DFT results

r2SCAN on HSE06 geometries gives the vacancy–H complex (V_Al–H_i) in wurtzite AlN (-1 charge state, S = 1/2, symmetry close to Cs) a net spin magnetization summed over all Al sites of 0.00 electrons, a net spin magnetization summed over all H sites of 0.00 electrons and a net spin magnetization summed over all N sites of 0.99 electrons.
DD-PBE0 on HSE06 geometries predicts that the N–H complex (N_O–H_i) in α-Al2O3 in No. 167 (q = +1, S = 1/2, approximately C1 symmetry) has a net spin magnetization summed over all Al sites of 0.03 electrons, a net spin magnetization summed over all H sites of 0.03 electrons, a net spin magnetization summed over all N sites of 0.69 electrons and a net spin magnetization summed over all O sites of 0.25 electrons.